Computed values

Ba3MnVO7 (I4mm) was studied in PBE+U, where its formation energy per atom equals -2.8 eV/atom. A sheet of BN was studied in HSE06@PBE, where its calculated direct band gap equals 6.113 eV. BVO4 (I-4) (+1.6% uniaxial strain along [110]) was studied in r2SCAN, where its conduction-band effective mass equals 2.60 m0. LiGaSSe (P3m1) (+1% biaxial strain in the (0001) plane) was studied in PBE+D3(BJ), where its density of states within about 0.2 eV of the Fermi energy equals 0.178 states/eV per atom, its strain energy equals 0.656 meV per atom and its avg. in-plane stress (+ = tension) equals 0.685 GPa. ordered Ga$_{0.8}$Al$_{0.2}$N (R3m) (+1.12% shear strain between [1-100] and [0001]) was studied in GFN1-xTB (tight binding), where its strain energy equals 0.239 meV per atom and its shearing stress equals 0.536 GPa. Ta5WN6 (Pmm2) was studied in revTPSS (remark: doubtful: it includes the strain energy of another functional's geometry), where its formation energy per atom equals -1.0 eV/atom. Within MACE-MPA-0 (machine-learned potential), GaScAl$_2$O$_6$ (R3) (+1.6% biaxial strain in the (11-20) plane) is found to have a strain energy of 5.136 meV per atom and an avg. in-plane stress (+ = tension) of 5.106 GPa. Within PBE+D3(BJ), Ta$_2$SiS$_2$ (R$\bar{3}$m) (-1.5% biaxial strain in the (0001) plane) is found to have a mean atomic volume of 18 Å^3/atom.